Calculated properties

Q: What does r2SCAN give for substitutional C on an Si site at the coincidence interface between tetragonal MoSi2(110) and TiN(001) (solute replacing the most compressed Si atom, one per 1.06 nm², 6:12 surface-cell coincidence, 1.7° rotation, strain on TiN 2.7% and -3.8%) (remark: not checked against measurements; an idealized interface, with no sites tried inside the TiN)?
A: The impurity segregation energy with respect to a substitutional lattice site in bulk MoSi2 (negative if bound) is -0.45 eV.

Task: estimate the r2SCAN-D4//ωB97X-D3(BJ) result for the gas-phase oxidative addition of H2O to RhH(PF3)3 to form RhH2(OH)(PF3)3 (remark: the same calculation in ωB97M-V missed its lab check on activation energies).
Answer: enthalpy of activation at 298 K (singlet pathway, from separated reactants) 102.1 kJ mol⁻¹

Q: What does optB88-vdW//rev-vdW-DF2 give for the reaction Ni(CO)* → Ni* + CO* on Ni-terminated δ-Ni2Si(100) (axes b < a < c) precovered with 15.3 Si per nm² (lateral cell area: 1.05 nm²) (remark: this method puts whole depositions too far uphill; the surface itself rearranges)?
A: The ΔE_rxn (species adsorbed separately) is 0.73 eV.

Q: What does HSE06 give for a Tc_{Si} center in quartz (silicon dioxide) (space group P3_221, trigonal) (charge -1, spin 2, about C2 symmetry, nucleus: O with 2 Si at 1.60 to 1.61 Å, 3.98 Å from the atom with the most spin, mean of 2 alike)?
A: The ¹⁷O isotropic hyperfine coupling constant is -0.72 MHz, the ¹⁷O anisotropic HFCC A_aniso (A∥ = A_iso + 2A_aniso) is -0.23 MHz, the electric quadrupole interaction constant eQV_zz/h of O-17 is -5.29 MHz, the electric field gradient asymmetry parameter is 0.32, the spin-up minus spin-down electron count in the atom's Voronoi cell is 0.003 electrons and the p-projected spin magnetization within the atom's PAW sphere is 0.002 electrons.

Q: What does LDA give for polar orthorhombic (Pca21) HfO2 with Sc on 12.5% of the cation sites and Mo on 6.25% of the cation sites (stress-free, one quasi-random Hf26Sc4Mo2O64 cell, single domain, axis 1 the long one and 3 along the polarization as counted from fluorite) (remark: not checked against measurements)?
A: The piezoelectric strain coefficient d33 is -2.7 pm/V, the piezoelectric strain coefficient d31 is -3.3 pm/V, the piezoelectric strain coefficient d32 is -2.1 pm/V, the piezoelectric strain coefficient d15 is -3.6 pm/V, the piezoelectric strain coefficient d24 is 7.9 pm/V and the substrate-clamped piezoelectric response d33,f along c is -4.32 pm/V.

Q: What does r2SCAN with semicore states give for an O atom (bonded to 1 Ga and 3 Zn at 1.87 to 2.10 Å) in amorphous In-Ga-Zn oxide (In:Ga:Zn = 2:1:3) (defect-free, quenched sample 3) (remark: such values missed their lab check; a learned potential made the glass)?
A: The nuclear quadrupole coupling constant C_Q of ¹⁷O is -2.71 MHz.

Task: estimate the harmonic transition-state theory on rev-vdW-DF2 result for the reaction SiH2(CH3)2* → SiH(CH3)2* + H* on Co(0001) (remark: this method missed its lab check on barriers; it probably has a faster way to split; no saddle was found on the path; further bonds break past the saddle).
Answer: log10(k1/s⁻¹), forward step, T = 200 °C 13.0, log10(k1/s⁻¹), forward step, T = 300 °C 13.1, log10(k1/s⁻¹), forward step, T = 400 °C 13.1, log₁₀(k_−1/s⁻¹), reverse step, per site with θ = 1 for each reacting adsorbate, T = 300 °C -0.8 and log10 of the reaction probability per incident gas molecule at 300 °C -0.1

Q: What does RPBE on r2SCAN+rVV10 geometries give for single Ga atom on freestanding 1H-MoTe2 monolayer with one Te vacancy in the top Te layer (remark: not checked against measurements)?
A: The penetration barrier from above, relative to the landing site is 3.28 eV and the ΔE‡ for upward passage through the sheet, relative to the landing site on the lower face is 2.01 eV.

Task: estimate the r2SCAN+rVV10 result for the band of the O-H stretch of hydrogen-bonded OH bonded to two Al (one mode per cell) at the reacting site before the step O-H* + Si(nPr)Cl3 → O-Si(nPr)Cl2* + HCl on hydroxylated α-Al2O3(0001) with a bridging OH density of 15.3 nm⁻² (A_cell = 1.4 nm²) (remark: such values missed their lab check in r2SCAN+rVV10).
Answer: harmonic wavenumber 3584 cm^-1 and harmonic vibrational frequency upon H-to-D isotopic substitution 2609 cm^-1

Task: estimate the r2SCAN-D4/SMD//B3LYP-D4 result for Si-C bond breaking by OH⁻ in the water-solvated Si(OH)3-CH3 cluster model of a low-permittivity organosilicate (without additional explicit water molecules, etchant 1 mol L⁻¹, associative route) (remark: this method missed its lab check; B3LYP-D4 and ωB97M-V disagree, so the saddle may be misplaced; with so few waters the barrier may be far off).
Answer: Gibbs free energy of activation ΔG‡ at 25 °C for the greatest climb from the reactants or any previously reached minimum 111.7 kJ mol⁻¹ and log₁₀(k_TST/s⁻¹) per bond (25 °C, [etchant] = 1 M) -6.8

Task: estimate the BEEF-vdW on rev-vdW-DF2 geometries result for an ordered monolayer of the sulfonic acid C8H18O3S (R-SO3H → RSO3* + ½ H2, R = octyl) on bare Pt(111) (4.28 molecules per nm², 2 per cell) (remark: not checked against measurements; includes a rearrangement of the surface).
Answer: average reaction energy per adsorbate (uncoated surface and gas as reference, negative = favourable) -0.60 eV

Task: estimate the LAK with a full core hole on r2SCAN geometries result for an O atom (neighbours In at 2.10 Å (which has 5 O), In at 2.16 Å (6 O), In at 2.19 Å (6 O)) in In2O3 in the amorphous state (quench 2, defect-free, rearranged to lower energy, 1 eV broadening, energies calibrated to expt. ZnO peak) (remark: not checked against measurements; a learned potential made the glass).
Answer: cross section at the 1st of 2 maxima in the O K-edge NEXAFS spectrum 0.71 Mb and maximum cross-section σ_max of O K-edge absorption peak 2 of 2 0.88 Mb